Formula  Space group  Theory  Result
silver zinc lead telluride (Ag₂ZnPbTe₄)  I4̄2m  r2SCAN meta-GGA  V/N 33.0 Å³/atom
indium aluminum phosphide (In₃AlP₂)  Ibam  PET-OMAD-S (machine-learned potential)  formation energy per atom -0.02 eV per atom